Relaxed structures from a DFT study of Mo(PhEt) adsorbed on Mo(321) precovered with 13.2 O per nm²

They can include metastable forms and reference structures, such as a clean host or a free molecule. Learned potentials proposed many of the starting structures, and made any amorphous part.

A slab (C8H10Mo100O22), relaxed in rev-vdW-DF2 with the first 45 atoms held:
140
Lattice="13.6343 0 0 -5.9991 12.2436 0 0 0 27.5" pbc="T T F"
Mo 0 0 6
Mo 2.363 1.36 6
Mo 4.727 2.721 6
Mo 7.09 4.081 6
Mo 9.453 5.442 6
Mo -1.818 6.802 6
Mo 0.545 8.162 6
Mo 2.909 9.523 6
Mo 5.272 10.883 6
Mo 9.271 0.291 6.841
Mo 11.635 1.652 6.841
Mo 0.364 3.012 6.841
Mo 2.727 4.373 6.841
Mo 5.09 5.733 6.841
Mo 7.453 7.093 6.841
Mo -3.818 8.454 6.841
Mo -1.454 9.814 6.841
Mo 0.909 11.175 6.841
Mo 4.908 0.583 7.683
Mo 7.272 1.943 7.683
Mo 9.635 3.304 7.683
Mo -1.636 4.664 7.683
Mo 0.727 6.025 7.683
Mo 3.09 7.385 7.683
Mo 5.454 8.745 7.683
Mo 7.817 10.106 7.683
Mo -3.454 11.466 7.683
Mo 0.545 0.875 8.525
Mo 2.909 2.235 8.525
Mo 5.272 3.595 8.525
Mo 7.635 4.956 8.525
Mo 9.998 6.316 8.525
Mo -1.272 7.677 8.525
Mo 1.091 9.037 8.525
Mo 3.454 10.397 8.525
Mo 5.817 11.758 8.525
Mo 9.817 1.166 9.366
Mo 12.18 2.526 9.366
Mo 0.909 3.887 9.366
Mo 3.272 5.247 9.366
Mo 5.636 6.608 9.366
Mo 7.999 7.968 9.366
Mo -3.272 9.328 9.366
Mo -0.909 10.689 9.366
Mo 1.454 12.049 9.366
Mo 3.066 0.095 10.199
Mo 5.431 1.446 10.199
Mo 7.794 2.804 10.193
Mo 10.168 4.17 10.187
Mo -1.097 5.536 10.192
Mo 1.274 6.898 10.18
Mo 3.642 8.263 10.188
Mo 6.004 9.634 10.215
Mo -5.272 10.99 10.198
Mo 1.083 1.788 11.038
Mo 8.19 5.822 11.046
Mo 12.365 0.403 11.069
Mo 3.462 3.117 11.052
Mo 5.821 4.467 11.057
Mo -3.085 7.194 11.054
Mo -0.724 8.548 11.055
Mo 1.641 9.92 11.058
Mo 4.005 11.275 11.075
Mo 7.945 0.665 11.943
Mo 10.318 2.036 11.909
Mo -0.953 3.42 11.937
Mo 1.439 4.781 11.906
Mo 3.813 6.123 11.932
Mo 6.192 7.474 11.884
Mo 8.534 8.836 11.917
Mo -2.752 10.188 11.895
Mo -0.417 11.549 11.921
Mo 8.367 3.681 12.742
Mo 10.755 5.068 12.736
Mo -0.509 6.447 12.733
Mo 1.856 7.831 12.714
Mo 4.229 9.139 12.746
Mo 3.603 1.035 12.767
Mo 5.99 2.328 12.761
Mo 6.625 10.576 12.793
Mo -4.756 11.944 12.769
Mo 12.798 1.376 13.605
Mo 1.485 2.766 13.574
Mo 3.861 4.002 13.614
Mo 6.189 5.359 13.648
Mo 8.609 6.584 13.624
Mo -2.65 7.971 13.642
Mo -0.298 9.398 13.638
Mo 2.028 10.796 13.634
Mo 4.439 12.187 13.629
O 7.036 3.332 14.236
O 9.418 4.673 14.235
O -1.842 6.083 14.247
O 0.564 7.426 14.241
O 2.911 8.742 14.246
O 4.705 1.866 14.283
O 5.315 10.055 14.258
Mo -2.51 10.87 14.307
O 2.435 0.368 14.422
Mo 6.392 8.203 14.396
Mo 8.791 9.357 14.425
Mo 5.847 0.068 14.535
Mo 10.522 2.831 14.522
Mo 1.622 5.574 14.481
Mo 8.194 1.449 14.604
Mo -0.781 4.225 14.642
Mo 3.989 6.885 14.551
O 11.377 1.099 15.032
O 2.466 3.833 15.03
O 7.2 6.468 15.042
O 3.032 11.923 15.049
O 0.141 2.497 15.054
O 4.773 5.133 15.07
O 9.583 7.675 15.095
O -1.736 9.195 15.056
O 0.627 10.535 15.066
Mo -5.26 11.702 15.308
O 5.052 7.829 15.784
O 6.743 0.95 15.891
O 9.162 2.409 15.886
O 11.532 3.816 15.899
O 0.37 5.234 15.853
H 5.729 10.853 16.687
H 7.522 9.08 16.863
C 7.792 10.141 16.915
C 6.761 11.138 16.893
H 3.488 0.986 17.054
H 12.338 1.008 17.123
C 13.106 0.236 17.163
C -4.489 10.508 17.197
H -2.032 11.521 17.172
H -3.721 9.733 17.274
C 0.822 0.605 17.367
C -4.135 11.875 17.373
H 1.078 1.662 17.458
C 3.293 0.045 17.597
C 3.615 0.23 19.086
H 4.664 0.53 19.209
H 2.981 1.011 19.53
H -2.546 11.541 19.645

A slab (C8H10Mo100O22), relaxed in rev-vdW-DF2 with the first 45 atoms held:
140
Lattice="13.6343 0 0 -5.9991 12.2436 0 0 0 27.5" pbc="T T F"
Mo 0 0 6
Mo 2.363 1.36 6
Mo 4.727 2.721 6
Mo 7.09 4.081 6
Mo 9.453 5.442 6
Mo -1.818 6.802 6
Mo 0.545 8.162 6
Mo 2.909 9.523 6
Mo 5.272 10.883 6
Mo 9.271 0.291 6.841
Mo 11.635 1.652 6.841
Mo 0.364 3.012 6.841
Mo 2.727 4.373 6.841
Mo 5.09 5.733 6.841
Mo 7.453 7.093 6.841
Mo -3.818 8.454 6.841
Mo -1.454 9.814 6.841
Mo 0.909 11.175 6.841
Mo 4.908 0.583 7.683
Mo 7.272 1.943 7.683
Mo 9.635 3.304 7.683
Mo -1.636 4.664 7.683
Mo 0.727 6.025 7.683
Mo 3.09 7.385 7.683
Mo 5.454 8.745 7.683
Mo 7.817 10.106 7.683
Mo -3.454 11.466 7.683
Mo 0.545 0.875 8.525
Mo 2.909 2.235 8.525
Mo 5.272 3.595 8.525
Mo 7.635 4.956 8.525
Mo 9.998 6.316 8.525
Mo -1.272 7.677 8.525
Mo 1.091 9.037 8.525
Mo 3.454 10.397 8.525
Mo 5.817 11.758 8.525
Mo 9.817 1.166 9.366
Mo 12.18 2.526 9.366
Mo 0.909 3.887 9.366
Mo 3.272 5.247 9.366
Mo 5.636 6.608 9.366
Mo 7.999 7.968 9.366
Mo -3.272 9.328 9.366
Mo -0.909 10.689 9.366
Mo 1.454 12.049 9.366
Mo 3.078 0.103 10.213
Mo 5.426 1.453 10.191
Mo 7.792 2.808 10.195
Mo 10.164 4.169 10.189
Mo -1.099 5.538 10.186
Mo 1.274 6.897 10.187
Mo 3.641 8.259 10.195
Mo 6.008 9.632 10.215
Mo -5.264 10.991 10.194
Mo 1.084 1.787 11.036
Mo 8.19 5.827 11.044
Mo 12.361 0.396 11.068
Mo 3.457 3.124 11.059
Mo 5.816 4.475 11.059
Mo -3.079 7.192 11.053
Mo -0.712 8.56 11.059
Mo 1.646 9.911 11.053
Mo 4.005 11.274 11.068
Mo 7.946 0.67 11.918
Mo 10.307 2.03 11.93
Mo -0.95 3.409 11.903
Mo 1.427 4.777 11.914
Mo 6.182 7.474 11.9
Mo 8.541 8.829 11.897
Mo -2.741 10.186 11.903
Mo -0.393 11.56 11.911
Mo 3.801 6.128 11.965
Mo 8.361 3.682 12.749
Mo 10.745 5.045 12.733
Mo -0.508 6.43 12.731
Mo 1.872 7.809 12.748
Mo 4.23 9.166 12.736
Mo 3.608 1.056 12.779
Mo 5.982 2.372 12.756
Mo 6.636 10.575 12.775
Mo -4.752 11.948 12.762
Mo 12.776 1.372 13.602
Mo 1.495 2.751 13.588
Mo 3.854 4.075 13.617
Mo 6.218 5.361 13.634
Mo 8.615 6.585 13.618
Mo -2.641 7.956 13.638
Mo -0.296 9.382 13.648
Mo 2.076 10.758 13.632
Mo 4.428 12.173 13.623
O -1.843 6.061 14.231
O 0.52 7.444 14.238
O 2.905 8.814 14.249
O 5.329 10.076 14.243
Mo 5.87 0.009 14.313
O 4.809 1.73 14.336
O 7.064 3.262 14.259
O 9.419 4.664 14.25
Mo -2.534 10.841 14.323
O 2.434 0.367 14.422
Mo 6.421 8.228 14.398
Mo 8.821 9.359 14.384
Mo 8.227 1.445 14.547
Mo 10.555 2.861 14.596
Mo -0.744 4.217 14.555
Mo 1.584 5.557 14.584
Mo 3.994 6.928 14.675
O 11.365 1.089 15.039
O 0.133 2.482 15.039
O 2.467 3.809 15.038
O 7.213 6.48 15.035
O 3.013 11.912 15.05
O 4.824 5.148 15.072
O 9.591 7.675 15.088
O -1.735 9.182 15.065
O 0.641 10.579 15.057
Mo -5.261 11.694 15.304
O 5.149 7.925 15.813
O 9.083 2.33 15.9
O 11.531 3.793 15.906
O 0.265 5.18 15.91
O 2.643 6.547 15.906
H 5.781 10.707 16.711
H 7.678 9.043 16.874
C 7.884 10.118 16.919
C 6.797 11.053 16.909
H 3.392 1.15 17.04
H 12.255 0.897 17.119
C 13.065 0.171 17.16
C -4.419 10.564 17.202
H -2.027 11.718 17.164
H -3.61 9.832 17.281
C 0.759 0.619 17.352
H 0.955 1.69 17.433
C -4.146 11.948 17.371
C 3.256 0.203 17.588
C 3.562 0.411 19.078
H 4.59 0.775 19.208
H 2.88 1.153 19.517
H -2.545 11.716 19.639

A slab (C8H10Mo100O22), relaxed in rev-vdW-DF2 with the first 45 atoms held:
140
Lattice="13.6343 0 0 -5.9991 12.2436 0 0 0 27.5" pbc="T T F"
Mo 0 0 6
Mo 2.363 1.36 6
Mo 4.727 2.721 6
Mo 7.09 4.081 6
Mo 9.453 5.442 6
Mo -1.818 6.802 6
Mo 0.545 8.162 6
Mo 2.909 9.523 6
Mo 5.272 10.883 6
Mo 9.271 0.291 6.841
Mo 11.635 1.652 6.841
Mo 0.364 3.012 6.841
Mo 2.727 4.373 6.841
Mo 5.09 5.733 6.841
Mo 7.453 7.093 6.841
Mo -3.818 8.454 6.841
Mo -1.454 9.814 6.841
Mo 0.909 11.175 6.841
Mo 4.908 0.583 7.683
Mo 7.272 1.943 7.683
Mo 9.635 3.304 7.683
Mo -1.636 4.664 7.683
Mo 0.727 6.025 7.683
Mo 3.09 7.385 7.683
Mo 5.454 8.745 7.683
Mo 7.817 10.106 7.683
Mo -3.454 11.466 7.683
Mo 0.545 0.875 8.525
Mo 2.909 2.235 8.525
Mo 5.272 3.595 8.525
Mo 7.635 4.956 8.525
Mo 9.998 6.316 8.525
Mo -1.272 7.677 8.525
Mo 1.091 9.037 8.525
Mo 3.454 10.397 8.525
Mo 5.817 11.758 8.525
Mo 9.817 1.166 9.366
Mo 12.18 2.526 9.366
Mo 0.909 3.887 9.366
Mo 3.272 5.247 9.366
Mo 5.636 6.608 9.366
Mo 7.999 7.968 9.366
Mo -3.272 9.328 9.366
Mo -0.909 10.689 9.366
Mo 1.454 12.049 9.366
Mo 3.077 0.091 10.191
Mo 5.437 1.447 10.191
Mo 7.806 2.812 10.185
Mo 10.171 4.173 10.197
Mo -1.096 5.536 10.185
Mo 1.274 6.895 10.193
Mo 3.639 8.259 10.178
Mo 6 9.629 10.195
Mo -5.301 10.976 10.209
Mo 1.631 9.914 11.046
Mo 12.354 0.402 11.075
Mo 1.097 1.756 11.053
Mo 3.463 3.108 11.059
Mo 5.826 4.46 11.058
Mo 8.184 5.84 11.052
Mo -3.092 7.192 11.051
Mo -0.726 8.559 11.054
Mo 4.001 11.29 11.053
Mo 7.971 0.681 11.909
Mo 10.33 2.079 11.934
Mo -0.925 3.41 11.915
Mo 1.442 4.758 11.922
Mo 3.819 6.098 11.903
Mo 6.179 7.472 11.924
Mo 8.499 8.849 11.911
Mo -2.771 10.191 11.914
Mo -0.408 11.55 11.936
Mo 4.217 9.12 12.635
Mo 6.02 2.332 12.742
Mo 8.397 3.72 12.741
Mo 10.752 5.113 12.739
Mo -0.517 6.469 12.713
Mo 1.848 7.767 12.727
Mo -4.739 11.89 12.739
Mo 3.648 0.973 12.752
Mo 6.462 10.527 12.859
Mo 10.447 0.02 13.599
Mo 12.783 1.33 13.611
Mo 1.518 2.638 13.614
Mo 3.849 4 13.648
Mo 6.257 5.333 13.627
Mo 8.608 6.673 13.642
Mo -2.695 8.069 13.629
Mo -0.338 9.452 13.627
Mo 2.073 10.87 13.635
O 4.698 1.966 14.241
O 7.085 3.284 14.238
O 9.423 4.74 14.246
O -1.787 6.054 14.244
O 0.549 7.39 14.232
O 2.347 0.533 14.261
O 2.947 8.71 14.285
O 7.691 11.378 14.302
Mo -0.711 4.205 14.449
Mo 4.03 6.887 14.434
Mo 8.688 9.562 14.38
Mo 8.165 1.455 14.549
Mo 1.65 5.527 14.529
Mo -2.512 10.981 14.53
Mo 5.831 0.092 14.601
Mo 10.51 2.871 14.641
Mo 6.361 8.189 14.653
O 0.123 2.465 15.028
O 4.853 5.149 15.041
O 0.673 10.564 15.047
O 11.402 1.12 15.054
O 2.431 3.779 15.066
O 7.235 6.37 15.075
O 9.53 7.859 15.055
O -1.753 9.204 15.055
Mo 4.361 10.006 15.084
O 3.101 11.907 15.118
O 11.658 3.87 15.826
O 2.669 6.486 15.793
O 6.83 1.031 15.901
O 9.197 2.449 15.899
O -1.624 11.855 15.89
H -4.445 10.464 16.414
H 6.655 11.68 16.358
C 7.183 9.541 16.578
C 6.246 10.689 16.555
C 6.571 8.276 16.899
C 5.153 8.178 16.975
C 8.581 9.817 17.116
H 4.716 7.195 17.169
H 7.19 7.424 17.183
H 9.136 8.873 17.215
C 4.334 9.345 17.241
C 4.982 10.613 17.164
H 4.449 11.532 17.42
H 3.338 9.224 17.67
C -5.068 10.578 18.449
H -5.541 11.564 18.351
H -4.04 10.724 18.807
H 8.009 9.999 19.202

A slab (C8H10Mo100O22), relaxed in rev-vdW-DF2 with the first 45 atoms held:
140
Lattice="13.6343 0 0 -5.9991 12.2436 0 0 0 27.5" pbc="T T F"
Mo 0 0 6
Mo 2.363 1.36 6
Mo 4.727 2.721 6
Mo 7.09 4.081 6
Mo 9.453 5.442 6
Mo -1.818 6.802 6
Mo 0.545 8.162 6
Mo 2.909 9.523 6
Mo 5.272 10.883 6
Mo 9.271 0.291 6.841
Mo 11.635 1.652 6.841
Mo 0.364 3.012 6.841
Mo 2.727 4.373 6.841
Mo 5.09 5.733 6.841
Mo 7.453 7.093 6.841
Mo -3.818 8.454 6.841
Mo -1.454 9.814 6.841
Mo 0.909 11.175 6.841
Mo 4.908 0.583 7.683
Mo 7.272 1.943 7.683
Mo 9.635 3.304 7.683
Mo -1.636 4.664 7.683
Mo 0.727 6.025 7.683
Mo 3.09 7.385 7.683
Mo 5.454 8.745 7.683
Mo 7.817 10.106 7.683
Mo -3.454 11.466 7.683
Mo 0.545 0.875 8.525
Mo 2.909 2.235 8.525
Mo 5.272 3.595 8.525
Mo 7.635 4.956 8.525
Mo 9.998 6.316 8.525
Mo -1.272 7.677 8.525
Mo 1.091 9.037 8.525
Mo 3.454 10.397 8.525
Mo 5.817 11.758 8.525
Mo 9.817 1.166 9.366
Mo 12.18 2.526 9.366
Mo 0.909 3.887 9.366
Mo 3.272 5.247 9.366
Mo 5.636 6.608 9.366
Mo 7.999 7.968 9.366
Mo -3.272 9.328 9.366
Mo -0.909 10.689 9.366
Mo 1.454 12.049 9.366
Mo 3.08 0.106 10.199
Mo 5.424 1.451 10.217
Mo 7.793 2.807 10.198
Mo 10.162 4.169 10.186
Mo -1.099 5.534 10.18
Mo 1.277 6.896 10.191
Mo 3.639 8.253 10.203
Mo 6.001 9.63 10.21
Mo -5.259 10.99 10.171
Mo 12.343 0.401 11.039
Mo 1.086 1.772 11.038
Mo 3.46 3.11 11.075
Mo 5.813 4.474 11.074
Mo 8.187 5.824 11.054
Mo -3.084 7.197 11.05
Mo -0.717 8.55 11.052
Mo 1.635 9.919 11.062
Mo 3.981 11.279 11.063
Mo 7.943 0.669 11.942
Mo 10.304 2.032 11.927
Mo -0.947 3.397 11.902
Mo 1.43 4.764 11.909
Mo 6.182 7.465 11.912
Mo 8.539 8.828 11.898
Mo -2.749 10.195 11.897
Mo -0.418 11.553 11.921
Mo 3.801 6.121 11.984
Mo 10.749 5.058 12.725
Mo -0.509 6.422 12.718
Mo 1.88 7.811 12.743
Mo 4.219 9.18 12.735
Mo 6.591 10.542 12.661
Mo -4.784 11.904 12.692
Mo 3.533 1.006 12.843
Mo 5.993 2.336 12.766
Mo 8.36 3.69 12.752
Mo 12.81 1.356 13.575
Mo 1.51 2.702 13.591
Mo 3.867 4.02 13.643
Mo 6.229 5.348 13.647
Mo 8.627 6.625 13.623
Mo -2.649 7.979 13.622
Mo -0.252 9.366 13.622
Mo 2.045 10.788 13.642
Mo 4.462 12.168 13.622
O 9.427 4.683 14.235
O -1.844 6.074 14.222
O 0.537 7.411 14.225
O 2.906 8.825 14.246
O 5.367 10.131 14.22
O 4.71 1.883 14.285
O 7.06 3.299 14.262
Mo -2.428 10.861 14.306
Mo 6.464 8.306 14.369
Mo 8.867 9.514 14.36
Mo 5.854 0.076 14.51
Mo -0.722 4.221 14.549
Mo 1.588 5.532 14.539
Mo 8.218 1.446 14.588
Mo 10.58 2.841 14.568
Mo 4.01 6.918 14.71
O 11.435 1.066 15.029
O 0.117 2.479 15.025
O 7.218 6.543 15.017
O -1.686 9.146 15.042
O 3.051 11.914 15.041
O 2.469 3.777 15.051
O 4.843 5.139 15.09
O 9.568 7.785 15.06
O 0.635 10.531 15.054
Mo -4.494 12.136 15.186
O 5.169 7.948 15.767
O 6.768 0.938 15.871
O 9.199 2.378 15.885
O 11.549 3.811 15.888
O 0.279 5.172 15.899
O 2.666 6.513 15.896
H -3.219 9.809 16.971
H 7.884 9.881 16.966
C -5.172 10.812 16.968
C -3.742 10.769 16.972
C -3.009 11.986 17.037
H -1.917 11.967 17.065
C 2.303 0.98 17.173
H 2.871 1.912 17.217
C -5.837 12.057 17.163
H 6.705 12.087 17.19
C 0.893 1.012 17.352
H -0.817 2.305 17.411
H 0.737 3.149 17.407
C 0.21 2.268 17.802
C 0.186 2.323 19.339
H -0.309 3.248 19.663
H -0.365 1.471 19.763
H 1.203 2.315 19.758
